Calculated properties

compound	space group	system	method	remark	isotropic ¹¹B hyperfine coupling constant [MHz]	b(¹¹B) (A∥ = a + 2b) [MHz]
BN	F-43m	C on B's site next to a vacancy of B, charge 0, spin 1, about Cs symmetry, nucleus: B with 4 N at 1.51 to 1.58 Å, 1.51 Å from the atom with the most spin	HSE06	in a test radical the isotropic part was over 25% off the all-electron value	-8.57	1.16